At the DFT (PBEsol) level, KNa2VSe4 (I-42m, #121) (remark: doubtful) shows an ε_s of 11.7.
According to HISS, Mg2Pd5Al (Pbam, #55) has an average DOS within approximately ±0.4 eV of the Fermi level of 0.169 states/eV per atom.
At the DFT (r2SCAN) level, VNiGa (P63/mmc, #194) shows a lattice constant a of 4.120 Å, a lattice parameter c of 5.102 Å, a mass density of 7.943 g/cm^3, an average distance from each atom to its closest neighbor of 2.436 Å and a shortest interatomic distance d_min of 2.379 Å.
According to EAM (force field), Mg2Au4AgAl (R-3m, #166) has a volume per atom of 18.2 Å^3/atom.